DFT results

Compound & System & Functional & Remark & Harmonic wavenumber of the band's lowest mode [cm-1] & Harmonic wavenumber of the band's highest mode [cm-1] & Harmonic wavenumber (as seen by a field normal to the surface) [cm-1] & Harmonic wavenumber (as seen by a field parallel to the surface) [cm-1] \\
\hline
a-SiO$_2$ surface at a coverage of 4.1 OH/nm² & band of the Si-O stretch of OH bonded to Si (mixed with the motion of the slab's own bonds; 4 modes per cell) at the reacting site before the step O-H* + SiMe3(NC4H8) → O-SiMe2(NC4H8)* + CH4, slab model with a cell area of 1.5 nm² & r2SCAN+rVV10 & such values missed their lab check in r2SCAN+rVV10; one small patch, and a learned potential made the glass & 947 & 987 & 978 & 970 \\